Simulation summary

alpha-Al2O3 [No. 167], pair made of a C substitutional on O and an O vacancy defect, net charge 0 e by DFT-r2SCAN (remark: such values missed their lab check, which had only other elements) => initial-state Al 2p core-level binding-energy shift relative to the perfect crystal (single atom 1.7 Å from the defect center, lower value of the 2 inequivalent sites at that distance) -1.12 eV, initial-state chemical shift of the aluminum 2p binding energy, referenced to the perfect lattice, for the atom with the higher value of 2 distinct kinds lying 1.7 Å from the centre of the defect -0.98 eV, initial-state Al 2p BE shift vs. pristine bulk (one atom, 2.2 Å from defect center) 0.51 eV, initial-state Al 2p BE shift vs. pristine bulk (one atom, 2.4 Å from defect center) -1.10 eV, initial-state Al 2p core-level binding-energy shift relative to the perfect crystal (single atom 3.0 Å from the defect center, lower value of the 2 inequivalent sites at that distance) -0.34 eV, initial-state chemical shift of the aluminum 2p binding energy, referenced to the perfect lattice, for the atom with the higher value of 2 distinct kinds lying 3.0 Å from the centre of the defect 0.54 eV
gas-phase dissociation HfMeCl3 → HfMeCl2 + Cl by PBE0-D3(BJ)//ωB97X-D3(BJ) (remark: not checked against measurements) => bond dissociation energy at 0 K 5.36 eV
gas-phase dissociation Ir(OMe)2 → Ir(OMe) + OCH3 by r²SCAN-D4//ωB97X-D3(BJ) (remark: not checked against measurements; a ground state's spin is unsure) => bond dissociation energy at 0 K 3.61 eV
zinc-blende GaAs [F-43m], Ga on As's site, charge +1, spin 3/2, about Td symmetry, nucleus: Ga with 4 As at 2.45 to 2.46 Å, 4.72 Å from the atom with the most spin, mean of 12 alike by r²SCAN on HSE06 geometries (remark: the ground state is unsure) => spin density integrated over the atom's Voronoi cell -0.002 electrons
single Fe atom on freestanding pristine monolayer 1H-MoSe2 by r²SCAN+rVV10 (remark: this method missed its lab check) => maximum binding energy over all sites, relative to the free atom (positive = bound) 1.67 eV, energy of the transition state for crossing the sheet, with the free atom as zero -0.77 eV, formation energy at the most stable site, referenced to bulk Fe 3.21 eV, transition-state energy of through-layer migration, bulk iron as reference 4.12 eV
polar orthorhombic (Pca21) HfO2 with Lu on 3.12% of the cation sites and Nb on 3.12% of the cation sites, no applied stress, one SQS realization with cell contents Hf30LuNbO64 by DFT-PBEsol => tr(ε^S)/3 (static, relative) 22.8, low-frequency dielectric constant along [100], the long axis, at constant strain 20.4, κ along b (static, fixed strain) 25.2, static dielectric tensor component ε_33 at fixed strain, with 3 along the polar axis c 22.7
Σ51 (551)[1-10] symmetric tilt grain boundary in diamond-cubic Ge by DFT-PBEsol (remark: not checked against measurements) => grain-boundary energy, γ_GB 0.348 J m⁻²
N vacancy at the 180° domain wall on (21-30) in wurtzite AlN, charge state +1, one defect per 81 Å² of an IDB* kinked every 2½ cells, wall step displacing the kinks, -2% biaxial strain perpendicular to the polarization by LDA on r²SCAN+rVV10 geometries (remark: not checked against measurements; uncorrected for its images' field, which can attract the wall) => defect–domain-wall binding energy (positive = attractive) 0.264 eV, absolute difference in defect energy between the two domains 0.000 eV
gaseous MoCl4(PMe3)2, name: tetrachlorobis(trimethylphosphine)molybdenum by ωB97M-V//ωB97X-D3(BJ) (remark: not checked against measurements; far from the other functionals) => vertical ionization energy 7.98 eV
PtSi [Pnma], (010) surface, axes: 5.7 × 3.6 × 6.0 Å by optB88-vdW//rev-vdW-DF2 (remark: not checked against measurements) => surface formation energy 1.5 J m⁻²
reaction of TiBr4 with H2O2 to form Ti(OOH)Br3 and HBr in the gas phase by transition-state theory with Eckart tunneling on PW6B95-D3(BJ)//ωB97X-D3(BJ) (remark: the same calculation in ωB97M-V missed its lab check on rates) => decadic logarithm of the reaction rate constant in cm³ per molecule per second at 100 °C in the high-pressure limit -17.3, decadic logarithm of the reaction rate constant in cm³ per molecule per second at 200 °C in the high-pressure limit -16.7, decadic logarithm of the reaction rate constant in cm³ per molecule per second at 300 °C in the high-pressure limit -16.2, decadic logarithm of the reaction rate constant in cm³ per molecule per second at 400 °C in the high-pressure limit -15.9
substrate-free Hf0.5Zr0.5O2 film 4 cation layers thick, cut parallel to the (111) plane of the monoclinic P21/c crystal, Hf planes alternating with Zr planes, no capping or adsorbates by r²SCAN+rVV10 (remark: not checked against measurements; the k-mesh can miss a band edge) => electron affinity from the bulk CBM, averaged over both surfaces 3.03 eV
gaseous Mo(CO)(PMe3)⁺, sextet, cation of: carbonyl(trimethylphosphine)molybdenum by B2GP-PLYP-D3(BJ)//ωB97X-D3(BJ) (remark: the doublet is spin-contaminated, so the true gap may differ much) => doublet energy relative to the sextet without ZPE or thermal corrections 0.58 eV
bare Rh(111), surface Rh atom (bonded to H and 9 Rh, and to Si of the adsorbate; 0.2 Å above the adsorbate-free surface's top heavy atom) beside reacted SiH(NMe2)3 (split into C6H18N3Si (on Rh) and H (on Rh)), coverage 1.01 per nm² by r²SCAN on r²SCAN+rVV10 geometries (remark: other products may be lower) => ground-state Bader charge of Rh -0.41 e, Bader charge of Rh with the core hole (hole charge included) -0.44 e
clean TiN(100) surface, bis(cyclopentadienyl)ruthenium adsorbed on a full inhibitor layer of butanal (bound by butanal → C4H7O* + ½ H2; 5.6 per nm²), less one molecule per cell,, 1.78 nm² supercell by rev-vdW-DF2//r²SCAN+rVV10 (remark: not checked against measurements) => adsorption energy for molecular (undissociated) adsorption, negative if favorable -0.48 eV
gas-phase dissociative ionization e⁻ + GaH2(SMe) → GaH(SMe) + H⁺ + 2 e⁻ by r²SCAN-D4//ωB97X-D3(BJ) (remark: not checked against measurements) => thermochemical threshold at 0 K 16.86 eV
amorphous Si3N4 with 4.3 F and 4.3 NH per nm², etch step (*N)3SiF + HF(g) → (*N)2SiF2 + *NH (HF breaking the Si-N back bond), at the Si that starts bonded to F at 1.58, N at 1.73, N at 1.77 and N at 1.80 Å, whose 1.80 Å bond breaks, 1.16 nm² cell by r²SCAN+rVV10 (remark: one patch of a glass that a learned potential made; one site of one small amorphous model; the surface is metastable, as it has a lower form) => partial atomic charge (Hirshfeld) of the reacting Si in the transition structure 0.53 e, partial atomic charge (Hirshfeld) of the reacting F in the transition structure -0.16 e, partial atomic charge (Hirshfeld) of the reacting H in the transition structure 0.09 e
Si2Ti [No. 63], F interstitial defect, another low-energy site, F with 1 Si and 2 Ti neighbors, 1.18 Å from the nearest ideal Si lattice position by r²SCAN+rVV10 on rescaled r²SCAN geometries (remark: not checked against measurements) => E − E_ref (no ZPE, ref. = most stable site in r2SCAN, with F adjacent to 1 Si + 2 Ti) 0.02 eV
cubic In2O3, pair made of a H interstitial defect and an O self-interstitial, charge 0, spin 1/2, about C1 symmetry, nucleus: In with 6 O at 2.13 to 2.21 Å, 2.13 Å from the atom with the most spin by DFT-HSE06 (remark: this charge is never the stable one) => quadrupolar coupling constant C_Q of ¹¹⁵In 226 MHz, electric field gradient asymmetry parameter 0.25, spin density integrated over the atom's Voronoi cell -0.007 electrons, integrated s spin density inside the atomic PAW sphere -0.005 electrons, p-orbital spin population in the atom's PAW sphere -0.006 electrons
gaseous PtO(OH), name: hydroxooxoplatinum by ωB97M-V without VV10//ωB97X-D3(BJ) => electric dipole moment 2.09 D
IrF6* dissociation to IrF5* + F* on Al/Ir(111) with 11.6 Al atoms/nm², surface cell area 1.03 nm² by optB88-vdW//rev-vdW-DF2 (remark: the same calculation in rev-vdW-DF2 missed its lab check on clean surfaces' barriers; the surface itself rearranges; the search may have missed a lower arrangement of the layer; no saddle was found on the path; further bonds break past the saddle) => apparent barrier along the proposed path, referenced to the gas-phase reactant -7.23 eV
amorphous In-Ga-Zn oxide (In:Ga:Zn = 1:1:4), Zn atom (bonded to 4 O; 3.69 Å from the defect) at an O vacancy holding two H (charge +2; as one H on metal and a hydroxyl; the missing O was bonded to 1 Ga and 2 Zn; nearest metals Ga at 1.8 Å, Zn at 1.9 Å, Zn at 2.9 Å, Ga at 3.3 Å and Zn at 3.4 Å) by DFT-r2SCAN (remark: such values missed their lab check; a learned potential made the glass; the sign means little, as η is near 1) => C_Q (e²qQ/h) of ⁶⁷Zn 17.7 MHz, quadrupolar asymmetry parameter η_Q 0.92
interstitial O at the Si-terminated NiSi2(111)/Ta-terminated WC-type TaN(0001) coincidence interface, 0.88 nm² of interface per solute atom, surface cell ratio 7:12, relative rotation 10.9°, residual TaN strain -1% / -1% by DFT-r2SCAN (remark: not checked against measurements; an idealized interface, with no sites tried inside the TaN) => most negative segregation energy from an interstitial site in bulk NiSi2 (negative if segregation is favoured) -1.94 eV
CTi [No. 225], Co impurity, element-rich limits at μ_i = μ_i(pure element) or where a vacancy formation energy reaches zero, other compounds neglected by optB86b-vdW on r²SCAN geometries (remark: not checked against measurements) => equilibrium E_a for interstitial diffusion from the ground-state site, Ti-rich 3.32 eV, equilibrium E_a for interstitial diffusion from the ground-state site, C-rich 4.18 eV
4H-CSi, F substitutional on C, k configuration on the C sublattice, M(q = +1) = 0 μ_B, M(q = 0) = 1 μ_B by DD-r²SCAN (remark: from an extrapolated curve; such barriers missed their lab check, and real ones can be far lower) => classical activation energy for electron capture at charge +1, from the CC diagram 0.00 eV, Marcus barrier for electron capture in charge state +1 0.01 eV, non-radiative hole-capture barrier by Marcus theory, starting from charge state 0 1.82 eV
substitutional P on the Ni site of the Σ9(221)[1-10] symmetric tilt grain boundary in CsCl-type NiAl, solute coverage of 4.06 nm⁻² by PBEsol + Landauer transport (remark: the same calculation in r2SCAN missed its lab check on pure metals' clean boundaries; a lower structure may exist; may not be converged) => segregation-induced change in GB specific resistance 0.17 fΩ m², RA product 1.23 fΩ m², mean probability of electron backscattering at the interface 56.6 %, specific Landauer conductance (per unit area) 0.4611 ×10¹⁵ S/m²
layered hexagonal (held flat) ZnO with Mg on 16.7% of the cation sites, clamped to the wurtzite phase's (0001) plane at -3% biaxial strain, one quasi-random Zn40Mg8O48 cell by r²SCAN+rVV10 (remark: not checked against measurements) => energy relative to the wz film 379.3 meV per formula unit
amorphous HfO2 surface with an OH density of 6.7 nm⁻², reaction O-H* + Hf(NMe2)4 → O-Hf(NMe2)3* + HNMe2 (Hf(NMe2)4 = tetrakis(dimethylamido)hafnium) at a full inhibitor layer of butanethiol (bound by BuSH + OH* → C4H9S* + H2O; 3.3 per nm²), less one molecule per cell,, 1.19 nm² supercell by rev-vdW-DF2//r²SCAN+rVV10 (remark: not checked against measurements; an unconfirmed saddle; one patch of a glass that a learned potential made) => apparent activation energy relative to the separated reactants -0.80 eV, inhibitor-induced shift in transition-state energy (inhibited minus uninhibited surface, each at its best site) 0.87 eV
Si(100)-(2×1), with one NH2 and one H on each dimer, and every NH2 on the same side of the row, reaction N-H* + SiH2Cl2 → N-SiH2Cl* + HCl (first ligand exchange), 1.18 nm² cell by r²SCAN+rVV10 (remark: this method missed its lab check on barriers; a barrierless path may exist; a lower path may exist; the saddle covers only part of the step) => E_a (relative to an intermediate) 0.20 eV, TS energy vs. separated reactants -0.18 eV, overall activation energy, largest rise from any state to a later one, with desorption included 0.50 eV
gas-phase reaction IrF3 + H2 → IrHF2 + HF by PBE0-D3(BJ) (remark: not checked against measurements) => ΔH_rxn at 298 K -111.4 kJ/mol, ΔrS(298 K, 1 bar) 16 J/(mol K)
the gas-phase dissociative ionization e⁻ + GaMe3(AsH3) → GaMe3 + AsH3⁺ + 2 e⁻ by PBE0-D3(BJ)//ωB97X-D3(BJ) (remark: not checked against measurements) => thermochemical threshold at 0 K 9.96 eV
the gas-phase ion-pair formation e⁻ + MnMe(CO)3 → Mn(CO)3⁺ + CH3⁻ + e⁻ by r²SCAN-D4//ωB97X-D3(BJ) (remark: not checked against measurements; a ground state's spin is unsure) => thermochemical threshold at 0 K 9.57 eV